{"compound": "InGaZnO4 quenched into the amorphous state at 3 K ps⁻¹", "system": "O atom (bonded to 3 In and 1 Ga; 3.07 Å from the defect) at an O vacancy holding one H (charge +1; as H on metal; the missing O was bonded to 3 In; nearest metals In at 1.9 Å, In at 2.2 Å, In at 2.3 Å, Ga at 2.9 Å and Ga at 3.5 Å)", "method": "LAK on r2SCAN geometries", "remark": "such values missed their lab check; a learned potential made the glass", "¹⁷O QCC (C_Q) [MHz]": 1.66}
{"compound": "amorphous Ga-Zn-O with Ga:Zn = 1:5", "system": "O atom (bonded to 1 Ga and 3 Zn; 2.98 Å from the defect) at an O vacancy holding one H (charge -1; as H on metal; the missing O was bonded to 4 Zn; nearest metals Zn at 1.4 Å, Zn at 1.6 Å, Zn at 1.8 Å, Zn at 2.2 Å and Zn at 3.6 Å)", "method": "LAK on r2SCAN geometries", "remark": "such values missed their lab check; a learned potential made the glass; metals trap two of the electrons, and in HSE06 such forms are almost never as stable as charge +1", "¹⁷O QCC (C_Q) [MHz]": -3.29}